Q: What does GW (G₀W₀@r2SCAN) give for LaAgOTe (P4/nmm)?
A: The theoretical smallest valence-to-conduction band separation at the same k-point is 2.63 eV, the quasiparticle weight at the valence band maximum is 0.79, the quasiparticle weight at the conduction band minimum is 0.80, the theoretical band gap including spin-orbit coupling is 2.41 eV and the theoretical min. direct gap (incl. SOC) is 2.41 eV.

Q: What does DFT-r2SCAN give for Y$_4$Al$_3$Sn (Pmm2)?
A: The N(E$_F$) with SOC is 0.58 per eV per atom.

Q: What does DFT-r2SCAN give for Sr$_2$Am(PO$_4$)$_2$ (R$\bar{3}$m)?
A: The electron mass m* in the basal (ab) plane is 0.40 m0 and the m$_e$* along c is 0.56 m0.

Task: estimate the r2SCAN + spin-orbit coupling result for Cs$_3$Sb$_2$Br$_3$Cl$_6$ (P$\bar{3}$m1).
Answer: spin splitting of the valence band 0.00 meV, valence-band spin-splitting coefficient α 0.00 eV Å, SOC-induced conduction-band spin splitting 0.00 meV and spin-splitting strength α in the conduction band 0.00 eV Å

Q: What does r2SCAN+U give for CsTlNiF6 (Imma)?
A: The hole effective mass along the a axis is 1.9 m0.

Task: estimate the DFT-HSE06 result for C$_6$H$_5$N$_3$O (P2$_1$/c).
Answer: theoretical smallest valence-to-conduction band separation at the same k-point 4.15 eV and theoretical band gap including spin-orbit coupling 4.15 eV

Q: What does DFT-r2SCAN give for dinickel boride (P$\bar{1}$)?
A: The EFG tensor eigenvalue V$_{zz}$ for B is 0.17 ×10²¹ V/m², the asymmetry parameter η of the B EFG tensor is 0.90, the B NQCC (absolute value) is 0.162 MHz and the position of the highest-frequency peak in the boron NQR spectrum is 0.092 MHz.

Q: What does r2SCAN+rVV10 give for C$_3$H$_5$F$_5$N$_2$Ti (P$\bar{1}$)?
A: The mean atoms-in-molecules (AIM) charge on Ti is 2.54 e, the mean atoms-in-molecules (AIM) charge on C is 0.66 e, the mean atoms-in-molecules (AIM) charge on N is -1.34 e, the mean atoms-in-molecules (AIM) charge on H is 0.33 e and the mean atoms-in-molecules (AIM) charge on F is -0.69 e.

Q: What does DFT-r2SCAN give for NbPdAs2 (Pnma)?
A: The unscreened plasma frequency is 2.99 eV, the v$_F$,rms is 4.57 ×10⁵ m/s, the product of resistivity and mean free path is 26.2 ×10⁻¹⁶ Ω m², the lowest plasma frequency ω$_p$ is 2.43 eV, the largest principal plasma frequency is 3.35 eV and the resistivity × MFP along the best axis is 21.9 ×10⁻¹⁶ Ω m².

Q: What does r2SCAN+U give for Li$_5$PuO$_5$ (C2/m)?
A: The formation energy is -2.43 eV per atom.

Task: estimate the r2SCAN+U result for LiNiIrF$_6$ (P4$_2$nm).
Answer: magnetic moment 0.00 μB per atom

Task: estimate the DFT-r2SCAN result for Pd$_8$GaSb$_2$ (C2/m).
Answer: palladium 4d occupation number per atom 9.4, centroid of the occupied Pd 4d PDOS (E$_F$ = 0) -2.90 eV, gallium 4s occupation number per atom 1.2, centroid of the occupied Ga 4s PDOS (E$_F$ = 0) -7.15 eV, gallium 4p occupation number per atom 2.1 and centroid of the occupied Ga 4p PDOS (E$_F$ = 0) -3.54 eV